Simulation summary

Within RPBE, C grain boundary diffusion along the Σ9 (114)[1-10] symmetric tilt boundary in fcc Cu (remark: the same calculation in r2SCAN missed its lab check) is found to have a segregation energy from the energetically most favorable site in bulk copper (negative if exothermic) of -0.37 eV.